First-principles data

NbP in I41md, biaxially strained by -3% in the (110) plane by PET-OMat-S (machine-learned potential) → energy relative to the unstrained cell 40.69 meV/atom, mean in-plane stress, positive in tension -14.32 GPa